Simulation summary

Crystal	Space group	Functional	Result
orthorhombic Gd$_{7}$YO$_{12}$	I2$_{1}$2$_{1}$2$_{1}$, #24	DFT (r2SCAN)	hydrostatic pressure coefficient of the energy gap 9.0 meV/GPa; theoretical band gap volume deformation potential -1.29 eV; theoretical derivative of the smallest direct gap with respect to ln V -1.62 eV; fractional change in magnetic moment per fractional change in volume 0.02; bulk modulus B 143 GPa
monoclinic Rb$_{3}$Pa$_{2}$UN$_{6}$	C2/m, #12	hybrid DFT (HSE06)	theoretical smallest direct gap 2.93 eV
MnSc2PuO8	Cmmm	DFT (r2SCAN)	effective mass of holes in the c direction 1.2 m_0; m$_{h}$* (∥ a) 12 m_0
monoclinic BaNb(PO$_{4}$)$_{2}$	C2/m, #12	DFT (r2SCAN)	⟨q$_{Bader}$⟩(Ba) 1.72 e; ⟨q$_{Bader}$⟩(Nb) 2.62 e; ⟨q$_{Bader}$⟩(P) 3.89 e; ⟨q$_{Bader}$⟩(O) -1.51 e
trigonal NaNpOsO$_{6}$	P$\bar{3}$1c, #163	DFT (r2SCAN)	magnetization M 0.00 μB per atom
Cs2US2Cl4	#12	r2SCAN+rVV10	⟨q$_{Bader}$⟩(Cs) 0.87 e; ⟨q$_{Bader}$⟩(U) 2.30 e; ⟨q$_{Bader}$⟩(S) -0.73 e; ⟨q$_{Bader}$⟩(Cl) -0.64 e
tetragonal MnAgZn$_{4}$	P4/mmm, #123	DFT (r2SCAN)	enthalpy of formation -0.05 eV atom⁻¹
CsNaGeF6	Pbcm	r2SCAN + spin-orbit coupling	VB spin splitting 0.00 meV; valence-band spin-splitting coefficient α 0.00 eV Å; spin splitting of the conduction band 0.00 meV; linear spin-splitting coefficient of the conduction band 0.00 eV Å
orthorhombic Sr$_{2}$ZnBiAs	Cmc2$_{1}$, #36	r2SCAN + spin-orbit coupling	r²SCAN bandgap including SOC 0.15 eV
rhombohedral Li$_{2}$BaMg$_{2}$Ge$_{2}$	R$\bar{3}$m, #166	DFT (r2SCAN)	ε$_{1}$ at 633 nm 14; imaginary part of the dielectric function at 633 nm 16
C34H26	P-1	r2SCAN+rVV10 shifted to the HSE06 gap	long-wavelength refractive index 2.00; ε$_{∞}$ 4.00; n at 589 nm 2.27; long-wavelength Δn 0.661; birefringence Δn at 589 nm 1.185; energy at which direct absorption first reaches 1 per micrometre 2.57 eV
monoclinic Pd$_{8}$BiTe$_{2}$	C2/m, #12	DFT (r2SCAN)	optical absorption per unit volume of a small spherical particle in water between 400 and 700 nm 18 μm²/μm³; optical absorption per unit volume of a small spherical particle in water between 700 and 1350 nm 4.5 μm²/μm³
orthorhombic Y$_{6}$In$_{5}$Ga	Cmmm, #65	DFT (r2SCAN)	unscreened plasma energy of the conduction electrons 3.55 eV; smallest principal Drude plasma energy ħω_p 3.42 eV; energy of the lowest-lying plasmon 12.63 eV; −ε′/ε″ (633 nm) 0.14; α$_{s}$ (opaque sample) 39 %; luminous transmittance T$_{lum}$ for a 10 nm thin film 18 %
orthorhombic CaPtGa$_{3}$	Cmcm, #63	DFT (r2SCAN)	principal EFG component V$_{zz}$ at the Ca site -1.29 ×10²¹ V/m²; calcium electric field gradient (EFG) asymmetry parameter 0.40; magnitude of the Ca quadrupole coupling constant 1.27 MHz; highest NQR transition frequency for Ca 0.268 MHz
orthorhombic ZrCoSi$_{3}$	Cmmm, #65	DFT (r2SCAN)	cell volume per atom 14.8 Å3/atom
ScNi3Zn2	P6/mmm	DFT (r2SCAN)	optical absorption per unit volume of a small spherical particle in water between 400 and 700 nm 19 μm²/μm³; optical absorption per unit volume of a small spherical particle in water between 700 and 1350 nm 3.7 μm²/μm³
monoclinic Sr$_{3}$Ag$_{8}$Al$_{3}$	C2/m, #12	DFT (r2SCAN)	average volume of strontium atoms by Bader partitioning 19.2 Å3; average volume of silver atoms by Bader partitioning 26.1 Å3; average volume of aluminum atoms by Bader partitioning 15.2 Å3
cubic VCr$_{2}$Ru	F$\bar{4}$3m, #216	DFT (r2SCAN)	shear modulus 100 GPa; Young modulus 250 GPa; negative ratio of transverse to axial strain 0.25; density ρ 8.02 g/cm3; bulk modulus B 164 GPa; universal elastic anisotropy (A$_{U}$) 0.06
cubic MnRh$_{3}$	Pm$\bar{3}$m, #221	DFT (r2SCAN)	Drude plasma frequency 5.02 eV; v$_{F}$,rms 3.64 ×10⁵ m/s; resistivity–mean free path product (ρλ) 7.74 ×10⁻¹⁶ Ω m²
tetragonal Ba$_{3}$LaIn$_{4}$	P4/mmm, #123	DFT (r2SCAN)	shear modulus 17.0 GPa; Young modulus 42.5 GPa; negative ratio of transverse to axial strain 0.25; density ρ 5.70 g/cm3; bulk modulus B 28.7 GPa; universal elastic anisotropy (A$_{U}$) 1.4
monoclinic Na$_{2}$PbNiF$_{6}$	C2/m, #12	r2SCAN+U	VB1–VB2 splitting in the spin channel of the VBM 0.11 eV
CaPt6B3	Cm	DFT (r2SCAN)	3d-projected local density of states at the Fermi level per eV per calcium atom 0.11; 5d-projected local density of states at the Fermi level per eV per platinum atom 0.22; 2p-projected local density of states at the Fermi level per eV per boron atom 0.29
rhombohedral VSiF$_{6}$	R$\bar{3}$, #148	r2SCAN+U	3d orbital population per V atom (occupied states) 3.4; normalized first moment of the occupied V 3d projected density of states about the VBM -0.53 eV; 3p orbital population per Si atom (occupied states) 0.6; normalized first moment of the occupied Si 3p projected density of states about the VBM -8.97 eV; 2p orbital population per F atom (occupied states) 5.6; normalized first moment of the occupied F 2p projected density of states about the VBM -6.65 eV
cubic VCoRuAl	F$\bar{4}$3m, #216	DFT (r2SCAN)	Drude plasma frequency 2.84 eV; v$_{F}$,rms 2.82 ×10⁵ m/s; resistivity–mean free path product (ρλ) 17.5 ×10⁻¹⁶ Ω m²